DFT results

Crystal  Symmetry  Theory  Spin polarisation of the current, negative for the minority spin [%]  Lowest plasma frequency of any direction [eV]  Highest plasma frequency of any direction [eV]  Resistivity times mean free path [10⁻¹⁶ Ω m²]  Resistivity times mean free path, along the best axis [10⁻¹⁶ Ω m²]  Resistivity times mean free path, along the worst axis [10⁻¹⁶ Ω m²]
B2 PdAl  Pm-3m  r2SCAN  0.00  8.32  8.32  8.1  8.1  8.1
Ba₂MgCd₆  P3̄m1  r2SCAN  0.00  3.93  4.37  16.6  15.8  18.2
Sc₅NbRu₆  P3̄m1  r2SCAN  0.00  5.20  5.70  10.5  10.1  10.8
HfZrN₂  R3̄m  r2SCAN  0.00  7.07  8.13  8.0  7.5  9.1